Calculated properties

With the learned potential PET-MAD, at its own relaxed structure and not DFT's, we obtain for the zirconium titanium nitride ZrTi$_4$N$_4$ in I4/m an average atomic volume at the MLIP-relaxed geometry of 11.06 Å3/atom, a formation energy E$_f$ from a purely MLIP-based relaxation of -1.820 eV/atom and an energy above the convex hull after relaxation with a machine-learned potential alone of 40 meV atom⁻¹.